Calculated properties

| crystal | space group | system | functional | remark | result |
|---|---|---|---|---|---|
| monoclinic Ba₂BiSb₂ | C2/m | - | optB88-vdW | - | density of states within about 0.4 eV of the Fermi level 0.421 states/eV per atom |
| cubic TaNb₃ | Fm-3m | - | WC | doubtful: it includes the strain energy of another functional's geometry | energy of mixing from Ta and Nb in the Im-3m structure -0.557 meV/atom |
| WS3 | P4/ncc | sheet, 3 layers | HSE | - | computed smallest direct gap 1.580 eV |
| trigonal Ru₃Al₂Si | P-3m1 | - | PET-OMAD-S (machine-learned potential) | - | shear modulus (Hill average) 110.7 GPa; Young's modulus (Hill average) 284.7 GPa; highest zone-centre vibration of the computed cell 353.9 cm⁻¹; energy of mixing from RuAl and RuSi in the Pm-3m structure -58.35 meV/atom; Poisson's ratio (Hill average) 0.286; longitudinal speed of sound in a polycrystal 6.645 km/s |